Simulation summary

## (CH3)3CNH2 adsorbed on Ru(0001) precovered with 2.9 CH2CHCH2 per nm², 1.02 nm² cell
rev-vdW-DF2 results
shortest bond from adsorbate N to surface Ru: 2.28 Å
longest C-C bond length within the adsorbate: 1.54 Å
C-N bond length within the adsorbate: 1.50 Å